Calculated properties

interstitial O diffusion along the Σ3 (111)[1-10] symmetric tilt boundary of CsCl-type RhAl
functional: r2SCAN
remark: not checked against measurements
migration barrier in the easiest direction minus the bulk's, plus the segregation energy: -1.17 eV

TiSi2 (#63), palladium diffusion via vacancies, Si-site substitution plus Si vacancy, a < c < b cell convention
functional: optB86b-vdW on r2SCAN geometries
remark: the same calculation in r2SCAN missed its lab check
activation energy of diffusion at a fixed vacancy concentration: 1.24 eV

perovskite (BaZrO3)_8 containing 1 Zr-site Nb and 1 O-site N, stress-free P4 cell, most stable ordering found, pseudocubic frame with a ≤ b ≤ c, single-domain state at 0 K, strain held fixed
functional: r2SCAN+rVV10 with PBEsol's Born charges and ε∞
remark: not checked against measurements
differential permittivity along b averaged over fields from −1 to +1 MV/cm: 57.1
induced dielectric polarization P_ind (E ∥ b, 1 MV/cm): 4.97 μC/cm²
energy storage density at 1 MV/cm along b: 2.46 J/cm³

V_O in amorphous In-Sc-O (In:Sc = 5:1 at. ratio), site-averaged value
functional: DD-PBE0
remark: a learned potential made the glass; not checked against measurements; only 4 of 12 sites gave a value; in r2SCAN it would probably ionise first at most sites; a larger cell would probably lower r2SCAN's barrier at most sites
lowest one-hop vacancy diffusion barrier, q = 0: 1.81 eV